1. low-density amorphous InGaZnO4 (4.75 g/cm³), Ga atom (neighbours O at 1.81, 1.81, 1.89 and 1.89 Å; nearest metal Ga at 3.05 Å), quenched, defect-free, sample ID 8: LAK ΔSCF on r2SCAN geometries (remark: not checked against measurements; a learned potential made the glass) core-level Ga 2p binding-energy shift (relative to its element's mean in the defect-free film) -0.06 eV
2. 5-layer stack of WSe2 in AbA BaB AcA CaC AcA stacking, site letters run upward through the stack, cations lowercase and anions uppercase: r2SCAN+rVV10 lattice constant (fixed at the lone layer's) 3.303 Å
3. product complex for the gas-phase protonolysis reaction PtCl2(CO)2 + HCOOH → Pt(HCOO)Cl(CO)2 + HCl, multiplicity: singlet: PBE0-D3(BJ)//ωB97X-D3(BJ) (remark: not checked against measurements) enthalpy at 298 K relative to the separated reactants 15.9 kJ/mol
4. As-doped Si3Ge (P-4m2, 0.694% of Si sites substituted, 2.5×10²⁰ cm⁻³), ordered alloy, periodic array of neutral dopants, site beside 2 Si and 2 Ge, at the undoped r2SCAN lattice, site symmetry mm2, no spin-orbit coupling: LAK on r2SCAN geometries (remark: the same calculation in HSE06 missed its lab check; another form is close in energy, and other methods may prefer it) optical effective mass (undoped host with as many electrons in rigid bands) 0.450 m_e, unscreened plasma energy (undoped host with as many electrons in rigid bands) 0.877 eV
5. monoclinic Ga2O3, V_Ga-Ge_Ga complex, charge-state-specific ground-state geometry: hybrid DFT (HSE06) (remark: its two charges lie on unlike sites or axes; not checked against measurements) transition level above valence band (0/-2) 1.58 eV, pressure coefficient of the transition level's height above the valence band (0/-2) 20 meV/GPa, pressure coefficient of the transition level's depth below the conduction band (0/-2) 26 meV/GPa
6. gas-phase dissociative electron attachment e⁻ + AlH(SiMe3) → Al(SiMe3) + H⁻: B2GP-PLYP-D3(BJ)//ωB97X-D3(BJ) (remark: not checked against measurements) thermochemical threshold energy at 0 K 1.77 eV
7. vacancy-compensated Sc-doped Pca2₁ Hf0.5Zr0.5O2, Sc on 6.25% of cation sites and vacancies on 1.56% of O sites, unstressed, a single quasi-random Hf15Zr15Sc2O63 supercell, uniform P reversal in which polar and spacer layers trade places: r2SCAN+rVV10 (remark: this method missed its lab check; another path to the same state is lower; real films switch at far lower fields) intrinsic coercive field from the path's steepest slope (forward) 17.7 MV/cm, intrinsic coercive field from the path's steepest slope (backward) 15.5 MV/cm
8. fcc Ir(111) / one sheet of 2H-TaS2 / fcc Ir(111) junction, listed from the bottom up, matched at 13:9:13 surface cells, strained by up to 1%, each crystal's close-packed rows turned from the last one's by 14° then 14°, the two leads twinned, taking the sheet's zigzag rows: r2SCAN+rVV10 (remark: an idealized interface) net Bader charge per area of the lower Ir 1.2 e/nm², net Bader charge per area of the 2H-TaS2 -2.4 e/nm², net Bader charge per area of the upper Ir 1.2 e/nm²
9. baddeleyite-type HfO2, Re_Hf defect, charge-state-specific ground-state geometry: hybrid DFT (HSE06) (remark: not checked against measurements) transition level above valence band (+1/0) 2.95 eV, pressure coefficient of the transition level's height above the valence band (+1/0) 31 meV/GPa, pressure coefficient of the transition level's depth below the conduction band (+1/0) -30 meV/GPa
10. MnP-type NiSi in Pnma, r²SCAN geometry, b < a < c setting: hybrid DFT (HSE06) ballistic conductance per area (across the (001) plane) 0.510 ×10¹⁵ S/m², ballistic conductance per area (across the (100) plane) 0.629 ×10¹⁵ S/m², ballistic conductance per area (across the (010) plane) 0.574 ×10¹⁵ S/m², ballistic conductance per area (across the (110) plane) 0.611 ×10¹⁵ S/m², ballistic conductance per area (across the (101) plane) 0.622 ×10¹⁵ S/m², ballistic conductance per area (across the (011) plane) 0.572 ×10¹⁵ S/m²
11. gaseous ScS, name: scandium monosulfide: binary-encounter-Bethe (BEB) theory on Hartree-Fock orbitals with an ωB97M-V threshold (remark: not checked against measurements; Hartree-Fock's electronic state may differ from DFT's) total electron-impact ionization cross section at 8 eV 0.426 Å², total electron-impact ionization cross section at 10 eV 1.48 Å², total electron-impact ionization cross section at 12 eV 3.12 Å², total electron-impact ionization cross section at 15 eV 5.09 Å², total electron-impact ionization cross section at 20 eV 7.21 Å², total electron-impact ionization cross section at 30 eV 9.22 Å²
12. surface-bound AlF on the (111) facet of molybdenum, slab cell with a surface area of 1.2 nm²: rev-vdW-DF2 work function (7.5 per nm²) 5.69 eV, mean Bader charge per adsorbate (7.5 per nm²) 0.38 e, work function (9.2 per nm²) 5.42 eV, mean Bader charge per adsorbate (9.2 per nm²) 0.38 e, work function (11.6 per nm²) 5.22 eV, mean Bader charge per adsorbate (11.6 per nm²) 0.37 e